| crystal | symmetry | functional | result |
|---|---|---|---|
| AuSb2Se | C2/m | DFT (r2SCAN) | formation energy -0.04 eV atom⁻¹ |
| VWMoMn | F-43m | DFT (r2SCAN) | magnetization M 0.13 μ_B/atom |
| La2Pd9In | Cmmm | DFT (r2SCAN) | average partial charge on lanthanum by Bader partitioning 1.69 e; average partial charge on palladium by Bader partitioning -0.44 e; average partial charge on indium by Bader partitioning 0.55 e |
| Y2InGe2 | Cmmm | DFT (r2SCAN) | average QTAIM atomic volume of Y 17.4 Å3; average QTAIM atomic volume of In 33.9 Å3; average QTAIM atomic volume of Ge 24.3 Å3 |
| BaPaTaO6 | P-31c | r²SCAN shifted to the HSE06 gap with spin–orbit coupling | long-wavelength refractive index 1.89; ε_inf 3.59; refractive index n (λ = 589 nm) 1.93; birefringence in the long-wavelength limit 0.130; birefringence at a wavelength of 589 nm 0.142; Abbe's number 39 |
| Li3Rh2NpSe6 | C2/m | DFT (r2SCAN) | Rh–Se nearest-neighbor distance 2.54 Å; Li–Se nearest-neighbor distance 2.57 Å; Np–Se nearest-neighbor distance 2.86 Å |
| CdCrSnS4 | Imma | DFT (r2SCAN) | formation energy -0.73 eV atom⁻¹ |
| CoNi2Sn4 | R-3m | DFT (r2SCAN) | average partial charge on cobalt by Bader partitioning -0.18 e; average partial charge on nickel by Bader partitioning -0.52 e; average partial charge on tin by Bader partitioning 0.30 e |
| La2Au4Al3Sn | P-4m2 | DFT (r2SCAN) | average partial charge on lanthanum by Bader partitioning 1.61 e; average partial charge on gold by Bader partitioning -2.00 e; average partial charge on aluminum by Bader partitioning 1.52 e; average partial charge on tin by Bader partitioning 0.21 e |
| CuAl2AsSe2 | I-4m2 | GW (G0W0 from r²SCAN) | renormalisation factor Z at the valence-band maximum 0.73; Z(CBM) 0.80 |
| C18H18Bi2Br6S4 | P-1 | r²SCAN+rVV10 | stiffness coefficient c45 -1.5 GPa; stiffness coefficient c46 -0.6 GPa; stiffness coefficient c56 7.0 GPa |
| Rb2CePuSe4 | P2/m | r²SCAN+rVV10 | m(Ce) 1.02 μ_B; m(Pu) 4.84 μ_B |